Within r2SCAN, Li3MgIn4 in P-4m2, No. 115 is found to have a formation enthalpy of -0.25 eV/atom. Ba4NiBiO8 in Cmmm (+1.5% uniaxial strain along [001]) was studied in AM05, where its mean density of states in a window of roughly ±0.4 eV centred on EF equals 0.370 states/eV per atom.